First-principles data

vanadium rhenium phosphide (VReP2) in P-3m1 / r2SCAN meta-GGA / ΔHf -0.57 eV/atom
Hf-Ru-Pd compound Hf2RuPd in Fm-3m / DFT-LDA (remark: doubtful: it includes the strain energy of another functional's geometry) / ΔHf -0.68 eV/atom
strontium nitride fluoride in Fd-3m / PBEsol+D3(BJ) (remark: doubtful: it includes the strain energy of another functional's geometry) / ΔHf -2.05 eV/atom
B2PbS2Se2 in C2 / RPA@r2SCAN / ΔHf -0.49 eV/atom